Simulation summary

Crystal; System; Method; Remark; Reaction energy (from the separated reactants to the product) [eV]
H-covered 4H-SiC(0001) with one adatom bound to each topmost Si; "etch step (*C)2SiH2 + H(g) → (*C)SiH2• + *CH (H• breaking the Si-C back bond, from the C side; once the site has reacted with 1 H2), supercell cross-section 0.98 nm²"; rev-vdW-DF2//r2SCAN+rVV10; "not checked against measurements; on the hexagonally stacked one of this polytype's two terraces; other bonds change too"; -0.53